{"formula": "W2Si3", "sg": "I4/mmm", "xc": "PBEsol", "volume per atom [Å³/atom]": 13.6}
{"formula": "HgCdSSe", "sg": "P3m1, No. 156", "xc": "PBE", "volume per atom [Å³/atom]": 28.4}